Computed values

Q: What does OFR2 give for tetragonal CaNiPb [P4/nmm, #129]?
A: The formation energy is -0.31 eV per atom.